Calculated properties

According to BEEF-vdW on rescaled rev-vdW-DF2 geometries, an isolated Rh impurity on an outermost-layer site of the (100) surface of ferromagnetic Ni (remark: the same calculation in rev-vdW-DF2 missed its lab check on pure metals) has a substitution energy (Rh taken from solid Rh, Ni returned to ferromagnetic solid Ni) of 0.03 eV and a segregation energy (from the like site 5.2 Å deep, negative if this site is favored) of -0.08 eV.

At the DFT (PBEsol) level, the band of the bend of CH bonded to two C and Ru (mixed with the C-C stretch of CH bonded to two C and Ru; the 2nd highest in wavenumber of 7 such; 2 modes per cell) at the reacting site after the step RuCp2 → Ru(C5H5)* + C5H5* on Ru(0001) with 0.25 ML of O in hcp hollows, (2×2) (1.0 nm² supercell) (remark: such values missed their lab check in r2SCAN+rVV10; the product may have lower forms) shows a harmonic wavenumber (intensity-weighted mean) of 1338 cm-1.

At the rev-vdW-DF2 level, the band of the umbrella of CH3 bonded to two Si (mixed with the rock of CH3 bonded to two Si; one mode per cell) at the reacting site after the step SiMe3(NMe2) → SiMe3* + NMe2* on bare (0001) facet of β-phase Si3N4 (1.5 nm² supercell) (remark: such values missed their lab check in r2SCAN+rVV10; the product may have lower forms) shows a harmonic wavenumber of 956 cm-1.

According to transition-state theory with Eckart tunneling on CCSD(T)//ωB97X-D3(BJ), SiH2ClCH3 + Al(CH3)3 → SiH2(CH3)2 + Al(CH3)2Cl (gas-phase ligand exchange) (remark: not checked against measurements) has a log10 of the rate constant in cm³ molecule⁻¹ s⁻¹ (100 °C, high-pressure limit) of -27.6, a log10 of the rate constant in cm³ molecule⁻¹ s⁻¹ (200 °C, high-pressure limit) of -25.0, a log10 of the rate constant in cm³ molecule⁻¹ s⁻¹ (300 °C, high-pressure limit) of -23.2 and a log10 of the rate constant in cm³ molecule⁻¹ s⁻¹ (400 °C, high-pressure limit) of -21.9.

According to optB88-vdW//rev-vdW-DF2, the reaction Ru(acac)2* → Ru(acac)* + acac* on Al-terminated RuAl(100) precovered with 7.4 Al per nm² (1.61 nm² cell, acac: acetylacetonate) (remark: the same calculation in rev-vdW-DF2 missed its lab check on clean surfaces' barriers) has an activation barrier from the adsorbed reactant of 0.38 eV.

According to rev-vdW-DF2, Mo(N(CH3)2)4 adsorbed on Mo(321) precovered with 5.4 Al per nm² (1.67 nm² cell) has a net Bader charge on the adsorbate of -1.59 e, a work function change on adsorption of -1.03 eV and a highest harmonic wavenumber of the adsorbate of 3097 cm-1.

According to r2SCAN with HSE06 band edges, substitutional bismuth on the aluminum site in zinc blende AlP (F-43m, cubic) has a highest stable charge of 2 e and a lowest stable charge of 0.00 e.

According to r2SCAN+rVV10, an isolated slab with 8 metal-atom layers built from bulk ferroelectric Pca21 ZrO2 in the (011) orientation (polar axis [001], (1×2) surface cell of 76 Å² with 1 × (OH⁻ adsorbed on the P+ surface, H⁺ on the P− surface)) (remark: not checked against measurements; includes the effect of the field from its faces' net charge; the bare film is only metastable) has an energy change from the bare film (per pair of charges put on the faces, taking up H2O, negative if favorable) of -3.295 eV.